First-principles data

MgCd3Se4 (space group P3m1), neutral Cd vacancy (site 3 of 3), 32-atom cell, from the pure elements by PET-OMat-S (machine-learned potential) => E_f 3.14 eV
BaPd2GaSb (space group P4/nmm) by r2SCAN meta-GGA => average volume per atom 22.9 Å3/atom
SrNiGe3 (space group I4mm) by DFT (PBEsol) => elastic stiffness constant C33 142.6 GPa, elastic stiffness constant C44 51.23 GPa, isotropic Poisson ratio (VRH) 0.274, speed of sound (longitudinal, polycrystalline) 4.728 km/s, polycrystalline shear wave velocity 2.637 km/s, Debye temperature from elastic constants 330.1 K
Be2ZnTe3 (space group Cc), neutral Zn on the Be site (Zn_Be) (site 1 of 2), 36-atom supercell by DFT-LDA => calculated max. energy gap near EF 2.120 eV, calculated occupied-unoccupied gap 2.120 eV
La2Sc2Ge2N (space group I4/mmm) by PET-OMat-S (machine-learned potential) => modulus of rigidity (Hill average) 45.64 GPa, isotropic Young's modulus in the Voigt–Reuss–Hill (VRH) scheme 113.3 GPa, elastic stiffness constant C11 152.5 GPa, elastic stiffness constant C12 55.07 GPa, elastic stiffness constant C13 33.89 GPa, elastic stiffness constant C33 117.7 GPa
MoAlB4 (space group Immm) by HSE06 hybrid DFT => D(E) averaged from about 0.4 eV below to about 0.4 eV above EF 0.209 states/eV per atom
NaNiO2(010) surface (space group P21/c), 4.5 Å thick by r2SCAN meta-GGA => average nearest-neighbor distance 1.970 Å, slab thickness between the outermost nuclei 3.381 Å, shortest interatomic distance 1.832 Å
SrLa2Cu6, film, in (10-10) orientation,, ~13 Å thick ({11-20} of the parent hexagonal lattice), outermost Cu replaced by Ag by DFT (PBEsol) => average nearest-neighbor distance 2.698 Å, vertical distance between the top and bottom atoms 11.19 Å, nearest-neighbour distance from a substitution site to the rest of the slab 2.686 Å